r2SCAN+rVV10 gives I-42d AgAlSe2(110) on P63mc BeO(10-10) a work of interfacial separation of 0.863 J m-2, a shortest film–substrate distance of 1.87 Å and a potential step due to the interface dipole of 1.09 eV.

r2SCAN+rVV10 predicts that monoclinic TiO(20-1) on trigonal Sb2Te(0001), lattice match 2 has a work of interfacial separation of 1.65 J m-2, a shortest film–substrate distance of 2.76 Å and a work function difference (film minus the substrate) of -1.64 eV.